Compound; Space group; Case; Theory; Remark; Result
HfPdFeGa; F-43m; -; HSE; not the ground state; formation energy -0.43 eV/atom
carbon disulfide; Pa-3; (001)-plane biaxial strain: -1.6%; HSE06+D3; -; calculated band gap 4.36 eV
Hf2TiO5; Cmc2_1; under 2 GPa pressure; GGA-PBEsol; doubtful: the cell's symmetry or starting geometry may have kept it from a lower structure; volume 13.1 Å³/atom
Ni4Cu3Zn; I4/mmm; -; MACE-MPA-0 (machine-learned potential); -; bulk modulus 154 GPa
Na2TlPS4; I-42m; -; GGA-PBEsol; -; "lowest optical phonon at the zone centre (negative if imaginary) 34.45 cm⁻¹; mean electronic relative permittivity 5.139; long-wavelength refractive index (mean over directions) 2.267; birefringence (extraordinary less ordinary index) 0.168"
PbTiGe2O7; C2; -; r²SCAN; -; formation energy -2.14 eV/atom
BaFe2As4O14; C2/c; -; DD-r²SCANH; not the ground state; net magnetic moment 0.48 μB/atom
ordered GaSe0.5S0.5; Cm; -3% uniaxial strain parallel to [100]; r²SCAN+D3(BJ); -; calculated band gap 1.37 eV